DFT results

Formula  Space group  Case  Functional  Result
tetragonal barium indium oxide Ba3In2O6  I4/mmm  -  PBEsol  hole conductivity effective mass (directional harmonic mean) 0.917 mₑ
tetragonal ordered In0.6Ga0.4P  I-4m2  -2.4% uniaxial strain along [100]  PBE  hole conductivity effective mass (directional harmonic mean) 0.143 mₑ; strain energy 4.500 meV/atom; stress along the uniaxial loading direction (positive for tension) -2.474 GPa